DFT results

tetragonal LaCrRh6 (space group P4/mmm) by MACE-MPA-0 (machine-learned potential) => formation enthalpy -0.19 eV atom⁻¹
cubic NaYbF3 (space group Pm-3m) by DFT (r2SCAN) (remark: doubtful: two programs disagree under PBEsol) => formation enthalpy -3.78 eV atom⁻¹
hexagonal ScGa2 (space group P6/mmm) by hybrid DFT (HSE06) (remark: doubtful: it includes the strain energy of another functional's geometry) => formation enthalpy -0.61 eV atom⁻¹
tetragonal CaRhN (space group P42/mmc) by DFT (r2SCAN) => formation enthalpy -0.74 eV atom⁻¹
monoclinic Y4GaScN6 (space group C2/m) by MS2 (remark: doubtful: it includes the strain energy of another functional's geometry) => formation enthalpy -1.49 eV atom⁻¹
rhombohedral Hg3Zn4Te7 (space group R3m), R3m ordered phase, 14% dissimilar pairs by DFT (PBEsol) => formation enthalpy -0.27 eV atom⁻¹
half-Heusler MnPtSn (space group F-43m) by DFT (r2SCAN) => formation enthalpy -0.56 eV atom⁻¹
rhombohedral NaCdF3 (space group R3c) by vdW-DF3-opt2 => formation enthalpy -2.52 eV atom⁻¹